Computed values

Ba2Al8S13 in Pm; r2SCAN; shear modulus 22 GPa; Young's modulus 55 GPa
TiZr₅N₄ in Cm; r2SCAN; shear modulus 98 GPa; Young's modulus 250 GPa
Pt3GaSi5 in Imm2; r2SCAN; shear modulus 37 GPa; Young's modulus 103 GPa
Bi₁₂Ca₂Se₇S₁₄ in R3̄; r2SCAN+rVV10; shear modulus 15 GPa; Young's modulus 40 GPa